YbYSe3 [Cmcm] was studied in HSE, where its calculated band gap equals 0.96 eV.

Within r2SCAN+rVV10, Cs3PmDy2Te6 [C2/m, monoclinic] is found to have an energy spacing of the two uppermost valence bands of 0.00 eV.

CsRbPd2O4 [Amm2] was studied in r²SCAN, where its calculated band gap E_g of the nonmetallic spin channel equals 2.57 eV.

K2OsCdH6 [P-3m1, trigonal] was studied in HSE, where its calculated band gap equals 3.19 eV.

Within r²SCAN, ScHfCuGa [F-43m, cubic] is found to have a d ln M/d ln V of 0.66 and a B of 112 GPa.

CeNiP [P63/mmc, hexagonal] was studied in r²SCAN, where its D(E_F) equals 0.74 per eV per atom.

Within r²SCAN, RhPd5Pt6 [Immm, orthorhombic] is found to have a Rh 4d orbital occupancy per atom of 8.1, an occupied Rh 4d band center relative to the Fermi level of -2.75 eV, a Pd 4d orbital occupancy per atom of 9.2, an occupied Pd 4d band center relative to the Fermi level of -2.87 eV, a Pt 5d orbital occupancy per atom of 8.9 and an occupied Pt 5d band center relative to the Fermi level of -3.22 eV.

V12Pt3Al [Pmmm, orthorhombic] was studied in r²SCAN, where its formation enthalpy equals -0.43 eV atom⁻¹.

Within r²SCAN, La4Ga [P-421c, tetragonal] is found to have a Bader volume averaged over La sites of 33.6 Å^3 and a Bader volume averaged over Ga sites of 33.4 Å^3.

Within r²SCAN, PbPd2O4 [I41/a] is found to have an unscreened intraband plasma energy of 2.36 eV, a minimum unscreened plasma energy over polarizations of 1.66 eV, a fraction of incident sunlight absorbed by an opaque specimen of 63 %, a light transmittance τ_v of a 10 nm layer of 34 %, a width of the hyperbolic region of 0.00 eV and an average interband ε₂ between 800 and 2500 nm of 4.2.

Cr3Rh4Ir [I4/mmm, tetragonal] was studied in r²SCAN, where its average QTAIM charge of Cr equals 0.88 e, its average QTAIM charge of Rh equals -0.53 e and its average QTAIM charge of Ir equals -0.53 e.

ordered TlI0.8Br0.2 [Immm, orthorhombic] was studied in r2SCAN+rVV10, where its shortest Tl–Br bond length equals 3.30 Å and its shortest Tl–I bond length equals 3.45 Å.